Simulation summary

Task: estimate the MACE-MPA-0 (machine-learned potential) result for MgAc₂O₄ in I4/mmm.
Answer: mean atomic volume 14.9 Å³/atom